{"compound": "uncharged 180° domain wall in an NbOI2-type monolayer of NbOFCl (F above, Cl below)", "system": "started within a pair of chains, two walls per 2 cells", "method": "r²SCAN+rVV10", "remark": "not checked against measurements; the wall may be at a saddle, and functionals differ widely", "wall energy (negative if stripes are preferred) [meV/Å]": -0.41, "peak polar displacement between the walls as a share of the uniform layer's": 1.02}
{"compound": "neutral 180-degree domain wall in single-layer GeSe with the SnS structure", "system": "at +2% strain along the armchair axis with the other axis held, started on a row with an upper metal, two walls per 10 cells", "method": "DFT (PBEsol)", "remark": "not checked against measurements; the wall may be at a saddle, and functionals differ widely", "wall energy (negative if stripes are preferred) [meV/Å]": 46.86, "wall width (from the steepest gradient between rows) [Å]": 8.8, "peak polar displacement between the walls as a share of the uniform layer's": 0.95}